First-principles data

Task: estimate the r²SCAN result for diffusion of the Mg_Y-V_Y complex in cubic yttrium sesquioxide (path: the lowest for long-range travel, charge -4) (remark: the pair may not be bound; a rival form or path lies close; not checked against measurements).
Answer: pressure derivative of the migration barrier, dE_m/dP -4.2 Å³, minimum ∂Em/∂ε_biax over orientations, (001) plane, tensile strain positive -37 meV/%, maximum ∂Em/∂ε_biax over orientations, (001) plane, tensile strain positive 191 meV/%, minimum strain derivative of the migration barrier over orientations, uniaxial stress along [110] (tensile strain positive) -52 meV/% and highest change in migration barrier per unit tensile strain over all orientations, uniaxial stress along [110] 104 meV/%